- Li2HfSe3 in C2/m, no. 12, neutral Se monovacancy, Se-rich conditions: r2SCAN+rVV10 defect formation energy 4.3 eV
- Cd3In2Se6 in R3, neutral Cd vacancy, Cd-rich: r2SCAN+rVV10 defect formation energy 2.7 eV
- ordered Zr0.8Ti0.2N in C2/m, no. 12, neutral N monovacancy, N-rich conditions: DFT-r2SCAN defect formation energy 3.3 eV
- ordered Mg0.75Hg0.25Te in P-43m, no. 215, neutral Te monovacancy, Te-rich conditions: r2SCANh defect formation energy 2.8 eV
- ZnAl2S4 in I-4, neutral Zn vacancy, Zn-rich: DFT-r2SCAN defect formation energy 4.7 eV
- ZnInGaTe4 in I-4, no. 82, neutral Zn monovacancy, Zn-rich conditions: r2SCAN+rVV10 defect formation energy 2.4 eV
- ScSbSe in P4/nmm, no. 129, neutral Se monovacancy, Se-rich conditions: DFT-r2SCAN defect formation energy 2.5 eV
- Li2PtIn in F-43m, no. 216, neutral Pt monovacancy, Pt-rich conditions: DFT-r2SCAN defect formation energy 2.1 eV
- PdO2 in P-3m1, no. 164, neutral O monovacancy, O-rich conditions: DFT-r2SCAN defect formation energy 1.8 eV
- tetragonal LaVO4, neutral O monovacancy, O-rich conditions: DFT-HSE06 defect formation energy 5.1 eV
- HfPtZn in Cmcm, no. 63, neutral Zn monovacancy, Zn-rich conditions: DFT-PBEsol defect formation energy 1.4 eV
- Ba2Sb2O5 in Pnma, no. 62, neutral Ba monovacancy, Ba-rich conditions: DFT-r2SCAN defect formation energy 9.2 eV
- Sc3ZnN in Pm-3m, neutral N vacancy, N-rich: DFT-r2SCAN defect formation energy 5.0 eV
- ordered GeTe0.5Se0.5 in R-3m, no. 166, neutral Te monovacancy, Te-rich conditions: DFT-r2SCAN defect formation energy 2.4 eV
- pyroxene SrCoGe2O6, neutral O monovacancy, O-rich conditions: r2SCAN+U defect formation energy 3.6 eV
- CaBe2N2 in P-3m1, no. 164, neutral N monovacancy, N-rich conditions: DFT-r2SCAN defect formation energy 4.9 eV